Calculated properties

Sc2Ru12P7 (P-6) by r2SCAN -> minimum unscreened ħω_p over polarizations 1.35 eV, first (lowest) plasmon energy 22.39 eV, spectral width of the hyperbolic regime 0.00 eV
Al1 B2 W2 (P4/mbm) by r2SCAN -> minimum unscreened ħω_p over polarizations 3.82 eV
Mg1 Pt5 (Cmmm) by r2SCAN -> minimum unscreened ħω_p over polarizations 3.82 eV, first (lowest) plasmon energy 21.92 eV
Ta4W3Mo (Pmmm) by r2SCAN -> minimum unscreened ħω_p over polarizations 7.09 eV, first (lowest) plasmon energy 14.97 eV
NbW7 (P4/mmm) by r2SCAN -> minimum unscreened ħω_p over polarizations 6.31 eV, first (lowest) plasmon energy 15.48 eV
Re1 Si1 Ta1 (P-62m) by r2SCAN -> minimum unscreened ħω_p over polarizations 2.33 eV
Rh5 Sn1 (Cmmm) by r2SCAN -> minimum unscreened ħω_p over polarizations 3.48 eV, first (lowest) plasmon energy 21.66 eV, spectral width of the hyperbolic regime 0.00 eV
B2 Be1 Ir5 Mg2 (P4/mbm) by r2SCAN -> minimum unscreened ħω_p over polarizations 3.86 eV, first (lowest) plasmon energy 22.57 eV